| crystal | space group | functional | calculated direct band gap [eV] |
|---|---|---|---|
| C15H8O7S | P-1 | r²SCAN+rVV10 | 1.57 |